Simulation summary

compound	system	functional	remark	segregation energy from a substitutional site in bulk NiSi (negative if bound) [eV]
Co-for-Ni substitution at the (011) twin interface in MnP-type NiSi	substitutional at the most open Ni site, one solute per 0.66 nm²	DFT (r2SCAN)	not checked against measurements	0.18